Compound  Space group  Case  Theory  Remark  Result
cubic Y2O3  Ia-3  Ca on Y's site next to N on O's site, charge +2, spin 1, on the Y site with 6 O at a mean 2.28 Å, about C1 symmetry, nucleus: Y with 5 O at 2.13 to 2.28 Å and 1 N at 2.67 Å, 2.67 Å from the atom with the most spin  HSE06  -  ∫(ρ↑ − ρ↓) dV over the atom's Voronoi cell 0.013 electrons; s contribution to the site's PAW-sphere spin magnetisation 0.001 electrons; PAW-sphere p spin population of the atom 0.009 electrons; d-projected spin magnetization within the atom's PAW sphere 0.005 electrons; f-orbital spin population in the atom's PAW sphere 0.003 electrons
4H-silicon carbide  -  vanadium replacing Si next to B replacing C, 4H polytype, charge -1, spin 1/2, on the quasi-cubic site of C and the quasi-cubic site of Si, about Cs symmetry, nucleus: Si with 4 C at 1.86 to 1.89 Å, 3.11 Å from the atom with the most spin, mean of 2 alike  r2SCAN on HSE06 geometries  a mean over unlike nuclei or directions; sensitive to the k-mesh  ∫(ρ↑ − ρ↓) dV over the atom's Voronoi cell 0.011 electrons
HfZrO4  Pc  Ta on Hf's site next to Y on Hf's site, polar orthorhombic phase, Hf and Zr in alternate (001) planes, charge +1, spin 1/2, about C1 symmetry, nucleus: Ta with 7 O at 1.93 to 2.20 Å, part of the defect, 4.32 Å from the atom with the most spin  HSE06  a lower, rearranged state exists  ∫(ρ↑ − ρ↓) dV over the atom's Voronoi cell -0.001 electrons; d-projected spin magnetization within the atom's PAW sphere -0.001 electrons
alpha-quartz silica  P3$_2$21, No. 154  Hf$_{\mathrm{Si}}$-As$_{\mathrm{Si}}$, charge 0, spin 1/2, about C1 symmetry, nucleus: Hf with 5 O at 1.91 to 2.84 Å, part of the defect, 3.24 Å from the atom with the most spin  DD-PBE0 on HSE06 geometries  this charge is never the stable one  ∫(ρ↑ − ρ↓) dV over the atom's Voronoi cell 0.000 electrons
diamond cubic silicon  Fd-3m, No. 227  Zn$_{\mathrm{Si}}$-Pt$_{\mathrm{Si}}$, charge -1, spin 1/2, about Cs symmetry, nucleus: Si with 4 Si at 2.35 to 2.36 Å, 3.92 Å from the atom with the most spin, mean of 2 alike  HSE06  sensitive to the k-mesh  ∫(ρ↑ − ρ↓) dV over the atom's Voronoi cell 0.034 electrons; s contribution to the site's PAW-sphere spin magnetisation 0.003 electrons; PAW-sphere p spin population of the atom 0.011 electrons; d-projected spin magnetization within the atom's PAW sphere 0.002 electrons
wurtzite AlN  P63mc  Y on Al's site next to Zr on Al's site, charge -1, spin 1, about Cs symmetry, nucleus: Al with 4 N at 1.83 to 1.90 Å, 3.2 Å from the atom with the most spin, mean of 2 alike  DD-PBE0 on HSE06 geometries  sensitive to the k-mesh  ∫(ρ↑ − ρ↓) dV over the atom's Voronoi cell 0.014 electrons
HfSiO4  I41/amd  B on Si's site next to N on O's site, charge -1, spin 1/2, about Cs symmetry, nucleus: Hf with 7 O at 2.11 to 2.36 Å and 1 N at 2.24 Å, 2.24 Å from the atom with the most spin  HSE06  -  ∫(ρ↑ − ρ↓) dV over the atom's Voronoi cell -0.007 electrons; s contribution to the site's PAW-sphere spin magnetisation -0.001 electrons; PAW-sphere p spin population of the atom -0.001 electrons; d-projected spin magnetization within the atom's PAW sphere -0.009 electrons
baddeleyite (zirconia)  -  Co$_{\mathrm{Zr}}$, charge +2, spin 5/2, about C1 symmetry, nucleus: Co with 6 O at 1.73 to 2.18 Å, part of the defect and with the most spin  r2SCAN on HSE06 geometries  a lower, rearranged state exists; the ground state is unsure  ∫(ρ↑ − ρ↓) dV over the atom's Voronoi cell 2.344 electrons
hexagonal lanthanum oxide  -  Sr$_{\mathrm{La}}$-N$_{\mathrm{O}}$, charge +3, spin 1/2, on the O site with 4 La at a mean 2.39 Å, about C1 symmetry, nucleus: La with 6 O at 2.34 to 2.64 Å and 1 N at 3.29 Å, 3.29 Å from the atom with the most spin  PBEsol on HSE06 geometries  -  ∫(ρ↑ − ρ↓) dV over the atom's Voronoi cell 0.006 electrons
hafnium oxide  Pca2$_1$, No. 29  Zr$_{\mathrm{Hf}}$-Ti$_{\mathrm{Hf}}$, charge +1, spin 1/2, about C1 symmetry, nucleus: Zr with 7 O at 2.01 to 2.51 Å, part of the defect, 4.68 Å from the atom with the most spin  HSE06  a lower, rearranged state exists; the electron may be partly the host's own  ∫(ρ↑ − ρ↓) dV over the atom's Voronoi cell 0.001 electrons; PAW-sphere p spin population of the atom 0.001 electrons; d-projected spin magnetization within the atom's PAW sphere -0.001 electrons
rutile tin dioxide  P4$_2$/mnm, No. 136  Ca$_{\mathrm{Sn}}$, charge 0, spin 1, about C2v symmetry, nucleus: Sn with 6 O at 1.96 to 2.14 Å, 2.14 Å from the atom with the most spin, mean of 2 alike  PBEsol on HSE06 geometries  -  ∫(ρ↑ − ρ↓) dV over the atom's Voronoi cell -0.007 electrons
BN  F-43m  vanadium (V, which isn't a vacancy) on B's site, charge +1, spin 1/2, about D2d symmetry, nucleus: V with 4 N at 1.79 Å, part of the defect and with the most spin  DD-PBE0 on HSE06 geometries  -  ∫(ρ↑ − ρ↓) dV over the atom's Voronoi cell 0.937 electrons